Crystal, Symmetry, Case, Theory, Remark, Te 3d BE shift referenced to the tellurium-on-silicon defect with charge +2 [eV]
diamond cubic Si, Fd-3m, "Sn on Si's site next to Te on Si's site, charge 0, atom: Te with 3 Si at 2.63 to 2.66 Å and 1 Sn at 2.85 Å, part of the defect", HSE06 ΔSCF on r²SCAN geometries, "such values missed their lab check, which had only other elements; one k-point can split like atoms by about 0.3 eV; less sure, as charge may have moved towards the hole", -1.42